TPSS run on tetragonal SnGeSeTe (No. 99), (110) surface plane, 11.8 Å thick layer finished: electron affinity (EA) = 3.7 eV